compound & space group & case & functional & remark & result \\
\hline
ordered InTe0.5S0.5 & No. 69 & +0.5% biaxial strain in the (001) plane & r2SCAN & - & energy relative to the unstrained cell 0.223 meV/atom; mean in-plane stress, positive in tension 0.275 GPa \\
ordered Zr1.5Ti0.5O3Se & No. 6 & at 12 GPa & SCAN & - & calculated band gap 1.20 eV \\
β-germanium(IV) nitride & No. 176 & +2.4% biaxial strain in the (0001) plane & PBEsol & - & mean in-plane stress, positive in tension 9.343 GPa \\
ordered Hg0.25Zn0.75Te & No. 156 & - & optB88-vdW & - & volume 31.8 Å³/atom \\
Ba3PbS4 & Pm-3m & - & PBEsol & - & volume 30.5 Å³/atom \\
ordered Sn0.5Si0.5O2 & No. 65 & +0.8% biaxial strain in the (001) plane & LDA & - & energy relative to the unstrained cell 1.669 meV/atom; mean in-plane stress, positive in tension 3.295 GPa \\
ordered Sn0.2Ge0.8S0.2Te0.8 & No. 160 & - & PBE & - & mean electron mass 0.23 m_e \\
Al2NP & No. 156 & -1% biaxial strain in the (0001) plane & AM05 & - & energy relative to the unstrained cell 2.137 meV/atom; mean in-plane stress, positive in tension -2.092 GPa \\
ordered Sn0.5Si1.5GeC & No. 25 & - & r2SCAN & - & volume 16.6 Å³/atom \\
trigonal iron(III) phosphate & - & -1.5% biaxial strain in the (11-20) plane, other dimensions held & PBEsol & not the ground state & calculated band gap 1.15 eV \\
ordered Cd0.5Zn0.5Se & No. 156 & - & PBEsol & - & volume 25.2 Å³/atom \\
Sn2CSiO8 & No. 5 & +3% biaxial strain in the (100) plane, other dimensions held & PBE & - & mean electron mass 0.61 m_e \\